First-principles data

r2SCAN+rVV10 predicts that the rubidium scandium bromide Rb3Sc2Br9 (P63/mmc) has a mean Bader charge (Rb) of 0.88 e, a mean Bader charge (Sc) of 1.89 e and a mean Bader charge (Br) of -0.71 e.
DFT (r2SCAN) gives Sr2MgRh4As3 (P-4m2) an interband ε2 (0.5 eV) of 55, an interband ε2 (0.75 eV) of 43, an interband ε2 (1 eV) of 33, an interband ε2 (1.25 eV) of 23, an interband ε2 (1.5 eV) of 17 and an interband ε2 (2 eV) of 16.
r2SCAN+rVV10 gives B2O3 (R-3c) an energy above hull of 49 meV/atom, a cohesive energy of 6.76 eV/atom and a density of 2.40 g/cm³. Experiment gives B2O3 (amorphous) a density of 1812 kg/m³ (298 K). Experiment gives B2O3 (phase not stated) a cohesive energy of 748.81 kcal/mol (single crystal, 0 K).
r2SCAN+rVV10 shifted to the HSE06 gap gives EuAtBr (Pnma) a refractive index at 589 nm (along a) of 2.15, a refractive index at 589 nm (along b) of 2.16 and a refractive index at 589 nm (along c) of 2.14.
r2SCAN+rVV10 predicts that Sr3S5H4 (P-3m1) has an electron mass (in the ab plane) of 0.61 m_e and an electron mass (along c) of 4.9 m_e.
DFT (r2SCAN) predicts that the bismuth americium tin oxide BiAm3Sn4O14 (R-3m) has an electrons per atom (filled shells, Bi 6s) of 1.8, a band centre from the valence band top (filled shells, Bi 6s) of -9.81 eV, an electrons per atom (filled shells, Bi 6p) of 1.2, a band centre from the valence band top (filled shells, Bi 6p) of -5.59 eV, an electrons per atom (filled shells, Am 6d) of 1.1 and a band centre from the valence band top (filled shells, Am 6d) of -4.79 eV.
DFT (r2SCAN) predicts that the palladium tin selenide Pd7SnSe2 (I4/mmm) has a reflectance (450 nm) of 47 %, a reflectance (550 nm) of 51 %, a reflectance (633 nm) of 57 % and a reflectance (650 nm) of 58 %.
r2SCAN+rVV10 gives Tl3SeF (P21/m) a formation energy of -0.96 eV per atom.
DFT (r2SCAN) predicts that the strontium nickel copper phosphide Sr3Ni2Cu2P4 (P-3m1) has a formation energy of -0.86 eV per atom.
r2SCAN+rVV10 predicts that YHAt2 (P63/mmc) has a distance to the next valence band of 0.05 eV.
hybrid DFT (HSE06) predicts that CaRu2O6 (P-31m) has a calculated band gap of 2.36 eV.
r2SCAN+U shifted to the HSE06 gap gives the vanadium oxide V4O7 (P-1) a calculated onset above band gap of 0.13 eV, an onset of direct absorption at 10 per μm of 1.85 eV, a direct absorption at 589 nm of 20 per μm and an efficiency of an ideal solar cell 0.5 μm thick by direct absorption of 26.7 %.
DFT (r2SCAN) predicts that Sr6ZnIr2O12 (C2/m) has an electron mass (along b) of 1.3 m_e and an electron mass (along a) of 1.6 m_e.
DFT (r2SCAN) gives Pa2TeO8 (C2/m) a bulk modulus of 161 GPa.
hybrid DFT (HSE06) predicts that CsCu2Sc3Se6 (C2/m) has a calculated least direct gap of 1.79 eV and a calculated band gap with spin-orbit coupling of 1.44 eV.
DFT (r2SCAN) predicts that La3LiGeS7 (P63) has a gap slope with pressure of -23.7 meV/GPa, a calculated gap slope with log volume of 1.51 eV, a calculated least direct gap slope with log volume of 0.63 eV and a hydrostatic bulk modulus of 63.9 GPa.
r2SCAN+U predicts that the francium uranium chloride Fr3UCl6 (P21/c) has a sizes of spin moments (with spin-orbit coupling, U) of 2.61 μB and a net spin moment (with spin-orbit coupling) of 2.90 μB per formula unit.
DFT (r2SCAN) predicts that HfV5Ga6 intermetallic (Cmmm) has a nearest neighbours (V–V) of 2.57 Å, a nearest neighbours (V–Ga) of 2.68 Å and a nearest neighbours (Hf–Ga) of 2.80 Å.
r2SCAN+U gives Mn2MgSi4O12 (C2) an elastic constant (C44) of 71.5 GPa, an elastic constant (C55) of 70.6 GPa, an elastic constant (C66) of 77.0 GPa, an elastic constant (C15) of 13.1 GPa, an elastic constant (C25) of 4.9 GPa and an elastic constant (C35) of -3.4 GPa.
DFT (r2SCAN) predicts that TiNbPtAl intermetallic (Pmmm) has a field gradient Vzz (Ti) of 1.80 ×10²¹ V/m², a field gradient's asymmetry (Ti) of 0.25, a quadrupole coupling size (Ti) of 10.8 MHz, a highest NQR line (Ti) of 2.29 MHz, a field gradient Vzz (Nb) of -1.98 ×10²¹ V/m² and a field gradient's asymmetry (Nb) of 0.82.
DFT (r2SCAN) gives GaTi4C2P (P-6m2) a mean interband ε2 from 800 to 2500 nm of 21.
DFT (r2SCAN) gives the titanium tin antimonide Ti10Sn3Sb3 (P-62m) a states at the Fermi level per eV per atom of its element (Ti 3d) of 0.77, a states at the Fermi level per eV per atom of its element (Sn 5s) of 0.004, a states at the Fermi level per eV per atom of its element (Sn 5p) of 0.050, a states at the Fermi level per eV per atom of its element (Sb 5s) of 0.004 and a states at the Fermi level per eV per atom of its element (Sb 5p) of 0.037.
DFT (r2SCAN) gives the calcium palladium zinc germanide CaPdZnGe2 (I-4m2) a mean interband ε2 from 800 to 2500 nm of 22.
DFT (r2SCAN) gives Mg8In2Bi intermetallic (C2/m) an electrons per atom (filled shells, In 5s) of 1.6, a band centre from the Fermi level (filled shells, In 5s) of -5.54 eV, an electrons per atom (filled shells, In 5p) of 3.3, a band centre from the Fermi level (filled shells, In 5p) of -2.73 eV, an electrons per atom (filled shells, Bi 6s) of 1.9 and a band centre from the Fermi level (filled shells, Bi 6s) of -11.49 eV.